DFT results

Compound & Space group & Case & Method & Mean nearest-neighbour (NN) distance of indium for a coordination number of 4 [Å] \\
\hline
Ag$_2$AlInTe$_4$ & P222$_1$, No. 17 & superlattice with 2/2 periodicity & r²SCAN & 2.810 \\